o-Hf₀.₅Zr₀.₅O₂(100)/a-SiO₂ heterostructure, O atom (bonded to 2 Si at 1.70 to 1.75 Å, 1 Zr at 2.33 Å and 1 Hf at 2.59 Å; 2.3 Å from the defect's centre; 0.2 Å into the amorphous SiO2 from the interface) at an O vacancy (charge 0; 0.4 Å into the orthorhombic Hf0.5Zr0.5O2 from the interface) in a stack by PBEsol ΔSCF on HSE06 geometries (remark: atoms' shifts narrowly missed their lab check; one small model of the interface; the alloy is an ordered stand-in) → O 1s core-level shift (CLS) referenced to the same atom in the defect-free cell -0.45 eV, O 1s binding-energy shift excluding final-state screening, vs. the same atom with no defect -0.12 eV, final-state term of ΔEB(O 1s) relative to the same atom in the defect-free model -0.33 eV
amorphous HfO₂ film on amorphous In₃GaZn₂O₈, O atom (bonded to 3 Hf at 2.00 to 2.22 Å; 2.8 Å from the defect's centre; 1.9 Å into the amorphous HfO2 from the interface) at an O vacancy (charge 0; 0.7 Å into the amorphous In3GaZn2O8 from the interface) in a stack by PBEsol ΔSCF on HSE06 geometries (remark: atoms' shifts narrowly missed their lab check; one small model of the interface) → O 1s core-level shift (CLS) referenced to the same atom in the defect-free cell 0.00 eV, O 1s binding-energy shift excluding final-state screening, vs. the same atom with no defect 0.08 eV, final-state term of ΔEB(O 1s) relative to the same atom in the defect-free model -0.08 eV
4H-SiC(112̄0)/SiO₂ interface structure, O atom (bonded to 3 Si at 1.76 to 1.86 Å; 3.6 Å from the defect's centre; 3.5 Å into the amorphous SiO2 from the interface) at an O vacancy (charge +2; 2.0 Å into the amorphous SiO2 from the interface) in a stack by r2SCAN ΔSCF on HSE06 geometries (remark: atoms' shifts narrowly missed their lab check; one small model of the interface; atoms move off their sites) → O 1s binding energy shift relative to the average inside the defect-free amorphous SiO₂ 2.81 eV
amorphous In-Ga-Zn oxide (In:Ga:Zn = 2:1:3), O atom (neighbours Ga at 1.91 Å (which has 4 O), Zn at 2.02 Å (4 O), Zn at 2.07 Å (4 O), In at 2.21 Å (6 O)), defect-free, quenched sample 3 by HSE06 ΔSCF on r2SCAN geometries (remark: not checked against measurements; a learned potential made the glass) → XPS chemical shift ΔEb of the O 1s level relative to its mean in the defect-free film 0.16 eV
monoclinic-phase HfO₂(001) capacitor with Ti₃AlC(001) electrodes, O atom (bonded to 2 Hf at 2.02 to 2.05 Å and 1 Y at 2.27 Å; bonded to the added Y; 4.8 Å into the monoclinic HfO2(001) from the electrode's outer plane) at Y on Hf's site (2.9 Å into the monoclinic HfO2(001) from the electrode's outer plane) in a stack by LAK ΔSCF on r2SCAN geometries (remark: atoms' shifts narrowly missed their lab check; one small model of the interface; the stack's own moments are left out; the shift's zero is unsure by a few tenths of an eV) → oxygen 1s core-electron binding energy relative to its average between 3 and 5.5 Å from the metal in defect-free monoclinic HfO₂(001) -0.54 eV
amorphous Al₂O₃ film on amorphous InGaZnO₄, O atom (bonded to 1 H at 0.96 Å, 1 Zn at 1.96 Å and 2 In at 2.20 to 2.36 Å; bonded to the added H; 3.1 Å into the amorphous InGaZnO4 from the interface) at an O vacancy with added H (charge +3; 2.1 Å into the amorphous InGaZnO4 from the interface) in a stack by HSE06 ΔSCF (remark: atoms' shifts narrowly missed their lab check; one small model of the interface; includes a wider rearrangement of the stack; an unsure alignment; atoms move off their sites; the passivant doesn't stay bonded at the defect) → O 1s binding energy shift relative to the average inside the defect-free amorphous InGaZnO₄ 2.59 eV
bare Rh(111) surface, O atom (bonded to C; one of 3 alike) of intact adsorbed Co(CO)3(NO), coverage 1.01 × 10¹⁴ cm⁻² by RPBE ΔSCF on r2SCAN+rVV10 geometries (remark: not checked against measurements; at best metastable, as a reacted form is lower) → ΔBE(O 1s) vs. O bonded to C in Co(CO)₃(NO)(g) (adsorbate-free surface work function Φ added) -3.64 eV
In-Ga-Zn oxide (amorphous, 3:2:1 metal atomic ratio), O atom (neighbours Ga at 1.88 Å (which has 3 O), Zn at 1.93 Å (4 O), In at 2.14 Å (6 O); 2.49 Å from the defect) at an O vacancy holding one H (charge -1; as H on metal; the missing O was bonded to 2 In and 2 Ga; nearest metals Ga at 1.6 Å, In at 2.1 Å, Ga at 2.2 Å, In at 2.8 Å and Zn at 3.4 Å) by r2SCAN ΔSCF (remark: not checked against measurements; a learned potential made the glass; it may ionize in a larger cell; metals trap two of the electrons, and in HSE06 such forms are almost never as stable as charge +1; without the cell's charged background, about 0.2 eV higher per unit of positive charge) → XPS chemical shift ΔEb of the O 1s level relative to its mean in the defect-free film -0.57 eV
amorphous ternary oxide containing gallium and zinc in a mole ratio of 5 to 1, O atom (neighbours Ga at 1.84 Å (which has 4 O), Ga at 1.93 Å (5 O), Zn at 1.97 Å (4 O)), pristine structure from quench run 4 by HSE06 ΔSCF on r2SCAN geometries (remark: not checked against measurements; a learned potential made the glass) → XPS chemical shift ΔEb of the O 1s level relative to its mean in the defect-free film -0.34 eV
amorphous ternary oxide containing indium and zinc in a mole ratio of 5 to 1, O atom (neighbours In at 2.11 Å (which has 5 O), In at 2.16 Å (5 O), In at 2.18 Å (6 O), In at 2.49 Å (6 O); 3.35 Å from the defect) at an O vacancy with one H 2.8 Å away (charge -1; as H on metal; the missing O was bonded to 2 In and 1 Zn; the metals nearest to the vacant site are In at 1.8 Å, Zn at 1.9 Å, In at 2.5 Å, Zn at 2.7 Å and In at 3.6 Å) by HSE06 ΔSCF on r2SCAN geometries (remark: not checked against measurements; a learned potential made the glass; it may ionize in a larger cell; metals trap two of the electrons, and in HSE06 such forms are almost never as stable as charge +1; without the cell's charged background, about 0.2 eV higher per unit of positive charge) → XPS chemical shift ΔEb of the O 1s level relative to its mean in the defect-free film -0.19 eV
am-Ga₂O₃, O atom (of a hydroxyl; neighbours Ga at 1.96 Å (which has 5 O), Ga at 2.05 Å (6 O), Ga at 2.14 Å (5 O); H at 0.992 Å; 0.99 Å from the defect) at interstitial H (charge +1; as a hydroxyl; nearest metals Ga at 2.4 Å, Ga at 2.4 Å, Ga at 2.5 Å, Ga at 2.5 Å and Ga at 2.6 Å) by HSE06 ΔSCF on r2SCAN geometries (remark: a learned potential made the glass; without the cell's charged background, about 0.2 eV higher per unit of positive charge) → XPS chemical shift ΔEb of the O 1s level relative to its mean in the defect-free film 1.10 eV
antiferrodistortive O₃SrTi, La incorporated on the Sr sublattice complexed with an O vacancy, charge +3, on the O site with 2 Ti at 1.96 Å and 4 Sr at 2.67 to 2.85 Å, atom: O with 2 Ti at 1.93 to 2.05 Å, 1 La at 2.63 Å and 3 Sr at 2.64 to 3.02 Å, 2.6 Å from the defect by HSE06 ΔSCF on r2SCAN geometries (remark: such values missed their lab check) → O 1s binding energy shift with respect to the corresponding site in the pristine bulk 0.15 eV, O 1s XPS chemical shift vs. the mean of all oxygen sites in the defect-free crystal 0.15 eV
In-Ga-Zn oxide (amorphous, 1:3:6 metal atomic ratio), O atom (neighbours Zn at 1.90 Å (which has 4 O), Zn at 1.97 Å (4 O), In at 2.11 Å (6 O)), pristine structure from quench run 8 by r2SCAN ΔSCF (remark: not checked against measurements; a learned potential made the glass) → XPS chemical shift ΔEb of the O 1s level relative to its mean in the defect-free film -1.02 eV
amorphous HfO₂ film on amorphous SiO₂, O atom (bonded to 4 Hf at 2.11 to 2.69 Å; 2.5 Å from the defect's centre; 2.7 Å into the amorphous HfO2 from the interface) at interstitial O (charge 0; 1.8 Å into the amorphous HfO2 from the interface) in a stack by HSE06 ΔSCF (remark: atoms' shifts narrowly missed their lab check; one small model of the interface; includes a wider rearrangement of the stack; atoms move off their sites) → O 1s binding energy shift relative to the average inside the defect-free amorphous HfO₂ -0.26 eV
amorphous Al₂O₃ layer between (110)-oriented tungsten electrodes with an additional 6.2 oxygen atoms per square nanometre, O atom (bonded to 3 Al at 1.75 to 1.80 Å; 2.4 Å from the defect's centre; 3.4 Å into the amorphous Al2O3 from the electrode's outer plane) at F on O's site (1.8 Å into the amorphous Al2O3 from the electrode's outer plane) in a stack by r2SCAN ΔSCF (remark: atoms' shifts narrowly missed their lab check; one small model of the interface; the stack has a lower, rebuilt form; includes a wider rearrangement of the stack; atoms move off their sites; the shift's zero is unsure by a few tenths of an eV) → O 1s XPS chemical shift from the mean binding energy 3–5.5 Å from the metal electrode in defect-free amorphous Al₂O₃ -0.53 eV
alpha-quartz GeO₂, F incorporated on the O sublattice complexed with Si incorporated on the Ge sublattice, charge +1, atom: O with 1 Si at 1.62 Å and 1 Ge at 1.74 Å, 1.6 Å from the defect by HSE06 ΔSCF on r2SCAN geometries (remark: such values missed their lab check) → O 1s XPS chemical shift relative to the defect-free host 0.64 eV
In-Ga-Zn oxide (amorphous, 1:3:2 metal atomic ratio), O atom (neighbours Ga at 1.84 Å (which has 3 O), Zn at 1.94 Å (4 O), Ga at 2.17 Å (5 O), In at 2.28 Å (5 O); 2.93 Å from the defect) at interstitial H (charge -1; as H on metal; nearest metals Ga at 1.6 Å, Zn at 1.8 Å, Ga at 3.1 Å, In at 3.2 Å and Ga at 3.3 Å) by r2SCAN ΔSCF (remark: not checked against measurements; a learned potential made the glass; usually not the lowest form at this charge; without the cell's charged background, about 0.2 eV higher per unit of positive charge) → XPS chemical shift ΔEb of the O 1s level relative to its mean in the defect-free film -0.05 eV
amorphous In-Ga-Zn oxide (In:Ga:Zn = 5:1:6), O atom (neighbours Zn at 1.89 Å (which has 4 O), Ga at 1.95 Å (5 O), In at 2.14 Å (5 O); 2.35 Å from the defect) at interstitial H (charge -1; as H on metal; nearest metals Zn at 1.6 Å, In at 2.0 Å, Zn at 2.4 Å, Zn at 2.6 Å and Zn at 3.2 Å) by r2SCAN ΔSCF (remark: not checked against measurements; a learned potential made the glass; usually not the lowest form at this charge; includes a lasting rearrangement of the glass; without the cell's charged background, about 0.2 eV higher per unit of positive charge) → XPS chemical shift ΔEb of the O 1s level relative to its mean in the defect-free film -0.65 eV
hydroxylated (0001) slab of hexagonal La₂O₃ (OH coverage: 10.0 nm⁻²), surface O atom (bonded to H and 3 La; donating an H bond to S; 0.7 Å below the adsorbate-free surface's top heavy atom) beside reacted H2S (split into SH (on La) and H (on O)), coverage 0.83 × 10¹⁴ cm⁻² by r2SCAN ΔSCF on r2SCAN+rVV10 geometries (remark: its lab check passed, but had no case like this; one of several forms of this termination; the surface is metastable, as it has a lower form; the substrate's O line converged slowly; other products may be lower; a little less sure, as it converged slowly) → O 1s CLS relative to the substrate component 2.03 eV, O 1s XPS shift due to final-state effects, measured from the substrate's own peak 1.13 eV
monoclinic HfO₂, Sc incorporated on the Hf sublattice complexed with Sn incorporated on the Hf sublattice, charge -1, atom: O with 1 Sn at 2.08 Å, 2 Hf at 2.16 to 2.21 Å and 1 Sc at 2.33 Å, 2.1 Å from the defect by r2SCAN ΔSCF (remark: such values missed their lab check) → O 1s binding energy shift with respect to the corresponding site in the pristine bulk -0.24 eV, O 1s XPS chemical shift vs. the mean of all oxygen sites in the defect-free crystal 0.00 eV, initial-state O 1s binding-energy shift with respect to the corresponding site in the pristine crystal -0.12 eV, core-hole screening component of the oxygen 1s XPS chemical shift vs. the same crystallographic site in the defect-free crystal -0.12 eV
GeO2 on Ge(110), O atom (bonded to 2 Ge at 1.73 to 1.79 Å with an angle of 134°; 3.4 Å from the defect's centre; 0.6 Å into the amorphous GeO2 from the interface) at a Ge dangling bond (backed by three Ge) (charge -1; 0.5 Å into the Ge from the interface) in a stack by r2SCAN ΔSCF on HSE06 geometries (remark: atoms' shifts narrowly missed their lab check; one small model of the interface) → O 1s binding energy shift relative to the average inside the defect-free amorphous GeO₂ -1.43 eV
amorphous ternary oxide containing indium and gallium in a mole ratio of 3 to 1, hydroxyl's O at interstitial H (charge +1) by r2SCAN ΔSCF (remark: a learned potential made the glass; without the cell's charged background, about 0.2 eV higher per unit of positive charge; some sites aren't minima in HSE06; some sites include a lasting rearrangement of the glass) → mean O 1s binding energy of 33 sites minus that of all O atoms in the defect-free film 1.56 eV, O 1s chemical shift with respect to the average O 1s binding energy in the defect-free film, lowest of 33 sites 0.94 eV, O 1s BE shift vs. the defect-free film's O mean (highest of 33 sites) 2.82 eV, mean O 1s binding-energy shift of the 9 sites coordinated by 2 In and 1 Ga, referenced to the mean for O in the defect-free film 1.72 eV, site-averaged O 1s CLS in 3-fold indium coordination (17 sites, site BE minus mean O BE in the defect-free film) 1.47 eV, mean O 1s binding-energy shift of the 3 sites coordinated by 1 In and 1 Ga, referenced to the mean for O in the defect-free film 1.64 eV
amorphous ternary oxide containing gallium and zinc in a mole ratio of 2 to 1, O atom (neighbours Ga at 1.85 Å (which has 4 O), Ga at 1.87 Å (4 O), Ga at 1.92 Å (4 O); 3.99 Å from the defect) at an O vacancy (charge +2; the missing O was bonded to 2 Ga and 1 Zn; nearest metals Ga at 2.1 Å, Zn at 2.1 Å, Ga at 2.5 Å, Zn at 2.8 Å and Ga at 3.1 Å) by HSE06 ΔSCF on r2SCAN geometries (remark: not checked against measurements; a learned potential made the glass; includes a lasting rearrangement of the glass; without the cell's charged background, about 0.2 eV higher per unit of positive charge) → XPS chemical shift ΔEb of the O 1s level relative to its mean in the defect-free film 0.52 eV
amorphous ternary oxide containing indium and gallium in a mole ratio of 1 to 2, O atom (neighbours Ga at 1.86 Å (which has 4 O), Ga at 1.86 Å (4 O), In at 2.19 Å (5 O); 3.72 Å from the defect) at an O vacancy (charge 0; the missing O was bonded to 1 In and 2 Ga; nearest metals Ga at 1.6 Å, In at 1.7 Å, Ga at 1.9 Å, Ga at 3.0 Å and Ga at 3.4 Å) by HSE06 ΔSCF on r2SCAN geometries (remark: not checked against measurements; a learned potential made the glass) → XPS chemical shift ΔEb of the O 1s level relative to its mean in the defect-free film 0.29 eV